DFT results

Formula, Symmetry, Case, Functional, Remark, Result
Si(111):H (1 H per top Si), -, "etch step (*Si)GeH2(OH) + H2O(g) → *SiH + GeH2(OH)2(g) (H2O breaking the last Ge-Si back bond), 1.15 nm² cell", r2SCAN+rVV10, the reference surface relaxed to a lower form, "transition-state shift in the cell's outward dipole moment, referenced to the surface before the step 0.69 e Å; Hirshfeld charge of the reacting Si in the TS -0.09 e; Hirshfeld charge of the reacting Ge in the TS 0.45 e; Hirshfeld charge of the reacting O in the TS -0.17 e; Hirshfeld charge of the reacting H in the TS 0.08 e; change in outward dipole moment per cell after the reaction step and removal of any gaseous product, relative to the surface before the step 0.16 e Å"
a bilayer of WSSe (Se-W-S from the bottom) on WSSe (S-W-Se from the bottom) in AbA CbC stacking, -, "sites lettered from the bottom, anions in capitals", LDA, not checked against measurements, "valence band edge Ev relative to the vacuum above the top surface -5.960 eV; EC − E_vac,top -4.437 eV"
β-Ga2O3, C2/m, "Co_Ga defect, in its lowest form at each charge", DD-r2SCAN, the spin is unsure; not checked against measurements, "lowest principal elastic dipole moment at charge 0 (positive sign: defect expands the lattice) -3.8 eV; intermediate principal elastic dipole component, charge 0 (sign convention: positive = expansive) -3.3 eV; largest principal value of the elastic dipole tensor in charge state 0 (positive for lattice expansion) -3.2 eV"
γ-InSe, R3m, interstitial Ta, HSE06, a lower state may be missing; a further charge may be stable; this method missed its lab check, lowest stable net charge -1 e
"O–Rb pair (neutral atoms, isolated)", -, "lowest electronic state found, spin-unrestricted", scalar-relativistic r2SCAN, -, difference between the numbers of majority- and minority-spin electrons at 1 Å 1; difference between the numbers of majority- and minority-spin electrons at 1.1 Å 1; difference between the numbers of majority- and minority-spin electrons at 1.2 Å 1; difference between the numbers of majority- and minority-spin electrons at 1.3 Å 1; difference between the numbers of majority- and minority-spin electrons at 1.4 Å 1; difference between the numbers of majority- and minority-spin electrons at 1.5 Å 1
NiP, Pbca, "r2SCAN structure, axes a < c < b", r2SCAN + Boltzmann transport with a constant relaxation time, this method missed its lab check on Hall coefficients for a constant mean free path; the mean Hall coefficient's sign depends on the scattering that is assumed, "ordinary RH at 295 K (H ∥ a, low-field limit, negative if electron-like) 5.88 ×10⁻¹⁰ m³/C; ordinary Hall coefficient R0 at 295 K in a weak field parallel to b (negative for electron-like carriers) 0.230 ×10⁻¹⁰ m³/C; normal Hall coefficient at 295 K in a weak magnetic field parallel to c (negative for n-type conduction) -11.3 ×10⁻¹⁰ m³/C; orientationally averaged weak-field ordinary Hall coefficient at 295 K -1.72 ×10⁻¹⁰ m³/C"
HfZrO4, P21, "Au on Zr's site, an ordered alloy", HSE06, -, upper limit of the stable charge-state range 1 e; lowest stable net charge -3 e
Si on the Hf sublattice paired with a missing O atom at the 180° ferroelectric domain wall on (010) in polar orthorhombic (Pca2₁) HfO2, -, "with the tetragonal pattern reversed and the polar layers in register, which is locally Pbca, charge 0, defect at (0, 0, 0) and (0.25, -0.25, 0.25) of the non-polar parent's cell, 3-fold O site, one defect per 53 Å² of wall, wall moving with oxygen crossing the cation plane", r2SCAN+rVV10, not checked against measurements, "domain-wall step barrier through the defect, easier direction 0.417 eV; energy barrier for the domain wall to step through the defect in the harder direction 0.912 eV; highest overall energy barrier for domain-wall motion past the defect in the easier direction 1.618 eV; overall energy barrier for the domain wall to pass the defect, harder direction 1.618 eV; domain-wall motion barrier without the defect, for the same wall area 0.826 eV"
bare (111) surface of Cu2O, -, "ordered monolayer of the phosphonic acid C11H25O4P (R-PO(OH)2 → RPO3H* + H*, R = 11-hydroxyundecyl, H* on a surface anion)", BEEF-vdW on rev-vdW-DF2 geometries, "this kind of calculation missed its lab check; a non-stoichiometric surface may be more stable; at one density or more, not every molecule is bonded to the surface; at one density or more, protons moved, so the layer isn't quite the equation's product; at one density or more, includes a rearrangement of the surface", grafting density σ with the lower energy per molecule (tested at 3.23 and 4.84) 3.23 molecules/nm²
"H–Sn pair (neutral atoms, isolated)", -, lowest electronic state found, scalar-relativistic r2SCAN, -, E(HOMO) at a distance of 0.6 Å -5.42 eV; E(HOMO) at a distance of 0.7 Å -5.30 eV; E(HOMO) at a distance of 0.8 Å -5.16 eV; E(HOMO) at a distance of 0.9 Å -4.69 eV; E(HOMO) at a distance of 1 Å -4.56 eV; E(HOMO) at a distance of 1.1 Å -4.47 eV
the gas-phase reaction ZrCp(NMe2)3 + H2O → Zr(NMe2)3(OH) + CpH, -, -, r2SCAN-D4//PBE0-D3(BJ), not checked against measurements; the barrier from the reactants' complex may be much higher, "enthalpy of activation, ΔH‡, at T = 298 K for a single step, with separated reactants as the zero of enthalpy 54.6 kJ mol⁻¹"
non-crystalline In–Ga–Zn oxide with [In]:[Ga]:[Zn] = 1:3:2, -, "O atom (bonded to 2 In and 1 Ga; 3.03 Å from the defect) at an O vacancy (charge 0; the missing O was bonded to 2 In, 1 Ga and 1 Zn; nearest metals In at 1.4 Å, Ga at 1.6 Å, In at 2.5 Å, Zn at 2.6 Å and Ga at 3.7 Å)", r²SCAN, such values missed their lab check; a learned potential made the glass, NQCC C_Q for ¹⁷O 4.29 MHz; ηQ 0.62
"free-standing GeO2(001) thin film (rutile, P42/mnm, 9 cation layers)", -, bare, r2SCAN+rVV10, this method missed its lab check, "Δd_1,2/d_bulk (cation layers counted from the surface, average of both surfaces) -25.7 %; Δd_2,3/d_bulk (cation layers counted from the surface, average of both surfaces) 16.1 %; Δd_3,4/d_bulk (cation layers counted from the surface, average of both surfaces) -6.6 %; Δd_4,5/d_bulk (cation layers counted from the surface, average of both surfaces) 2.2 %"
third transition state in the aqueous cleavage of the Si-Ge bond of Si(OSiH3)2(GeH3)-GeH3 (a cluster model of SiGe under its native oxide) by HF2⁻, -, "3 further explicit waters, etchant at 1 mol/L, associative path; at this point: H transfer", B3LYP-D4/C-PCM, -, length of the Si–Ge bond to the leaving group 4.173 Å; magnitude of the unstable-mode frequency 905 cm⁻¹
amorphous phase of InGaZnO4 (270 K/ps quench), -, "In atom (with a share of the trapped electrons; neighbours O at 2.02, 2.09 and 2.29 Å; nearest metal Zn at 2.68 Å; 1.43 Å from the defect) at an O vacancy (charge 0; the missing O was bonded to 1 In and 3 Zn; nearest metals In at 1.4 Å, Zn at 1.7 Å, Zn at 2.1 Å, Zn at 2.4 Å and Ga at 3.7 Å)", HSE06 on r2SCAN geometries, "such values missed their lab check, which had only other elements; a learned potential made the glass", ¹¹⁵In nuclear quadrupole coupling constant (C_Q) -374 MHz; ηQ 0.56
amorphous oxide of In and Ga in the atomic ratio 1:1, -, "In atom (bonded to 5 O; 3.86 Å from the defect) at interstitial H (charge +1; as a hydroxyl; nearest metals Ga at 2.4 Å, In at 2.7 Å, Ga at 3.0 Å, Ga at 3.0 Å and In at 3.1 Å)", r²SCAN, "not checked against measurements; a learned potential made the glass; without the cell's charged background, about 0.2 eV higher per unit of positive charge; with the core hole its sign may differ", "In 1s binding energy shift in the initial-state approximation, relative to the In mean in the pristine film 0.40 eV; initial-state indium 1s core-electron binding energy minus that of the same atom without the defect -0.04 eV"